First-principles data

Within r2SCAN+rVV10, P42/nmc tetragonal HfO2, Er on 6.25% of cation sites, compensating O vacancies on 1.56% of O sites (stress-free, one quasi-random Hf30Er2O63 cell) is found to have a Z*(Er), mean of 3.96 e, a Z*(Hf), mean of 5.25 e and a Z*(O), mean of -2.63 e.
tetragonal (P42/nmc) HfO2 with Er on 12.5% of the cation sites and compensating vacancies on 3.12% of the O sites (stress-free, one quasi-random Hf28Er4O62 cell) was studied in r2SCAN+rVV10 (remark: the tetragonal cell is distorted, and is tetragonal only on average), where its Z*(Er), mean equals 3.94 e, its Z*(Hf), mean equals 5.20 e and its Z*(O), mean equals -2.60 e.
Within r2SCAN+rVV10, tetragonal (P42/nmc) HfO2 with Er on 6.25% of the cation sites and compensating vacancies on 1.56% of the O sites (clamped to the polar phase's (111) plane at +2% biaxial strain, in its own lowest orientation, one quasi-random Hf30Er2O63 cell) (remark: the tetragonal cell is distorted, and is tetragonal only on average) is found to have a Z*(Er), mean of 3.92 e, a Z*(Hf), mean of 5.17 e and a Z*(O), mean of -2.59 e.
Within r2SCAN+rVV10, Hf0.5Zr0.5O2 (polar orthorhombic Pca2₁) doped with Er on 6.25% of the cation sublattice and charge-balanced by vacancies on 1.56% of O sites ((001) film at 0% biaxial strain, one quasi-random Hf15Zr15Er2O63 cell) is found to have a Z*(Er), mean of 3.92 e, a Z*(Hf), mean of 5.22 e, a Z*(Zr), mean of 5.29 e and a Z*(O), mean of -2.63 e.